Simulation summary

| formula | space group | system | theory | E_form [eV] |
|---|---|---|---|---|
| CaNiSb2 | P4/nmm | neutral vacancy on the Sb sublattice (4-fold site), 32-atom cell, chemical potentials of the pure elements | r2SCAN+rVV10 | 2.96 |